Simulation summary

crystal & symmetry & case & method & remark & result \\
\hline
BeNaAs & P6$_3$/mmc & - & DFT-PBEsol & - & ω$_{max}$(Γ) of the simulation cell 607.8 1/cm \\
ordered Cd$_{0.25}$Hg$_{0.75}$S$_{0.25}$Se$_{0.25}$Te$_{0.5}$ & Amm2 & - & PET-OMAD-S (machine-learned potential) & - & enthalpy of formation -0.23 eV per atom \\
SnLi$_2$Cs$_2$O$_4$ & C2/m & - & DD-r2SCANH & - & theoretical VBM–CBM gap 5.57 eV \\
SnAlTe$_3$ & P-31m & - & rVV10 & - & volume 33.3 Å³/atom \\
ordered In$_{0.25}$Ga$_{0.625}$Al$_{0.125}$P & P3m1 & - & MS0 & - & enthalpy of formation -0.40 eV per atom \\
CdCa$_5$ & P4/mmm & - & DFT-PBEsol & - & electronic DOS in a window of about ±0.4 eV centered on the Fermi energy 1.026 states/eV per atom; ω$_{max}$(Γ) of the simulation cell 170.9 1/cm \\
Y3AlN & Pm-3m & +0.8% biaxial strain in the (111) plane & r2SCAN+rVV10 & - & electronic DOS in a window of about ±0.2 eV centered on the Fermi energy 0.400 states/eV per atom; energy relative to the unstrained structure 1.802 meV atom⁻¹; mean in-plane stress (negative in compression) 1.656 GPa \\
Sr2YAuO6 & Fm-3m & - & DFT-PBEsol & - & bulk modulus B$_0$ 146 GPa \\
Ag$_2$H$_6$P$_2$IBr & Pm & - & DFT-r2SCAN & - & enthalpy of formation -0.23 eV per atom \\
AlLuMgO$_4$ & Imma & uniaxial strain ε = -1% along [010] & DFT-r2SCAN & - & volume 11.5 Å³/atom \\
Hf$_2$BiNaO$_6$ & Imm2 & uniaxial strain ε = -1% along [001] & DFT-PBEsol & - & energy relative to the unstrained structure 0.744 meV atom⁻¹; σ (uniaxial, tension positive) -1.825 GPa \\
GaAu$_2$Y$_2$ & Cmmm & - & DFT (LDA) & doubtful: it includes the strain energy of another functional's geometry & enthalpy of formation -0.78 eV per atom \\